[LAK] orthorhombic CrW3Si8 [C222] (remark: doubtful: it includes the strain energy of another functional's geometry): mixing enthalpy with respect to Fddd CrSi2 and Fddd WSi2 = 12.74 meV/atom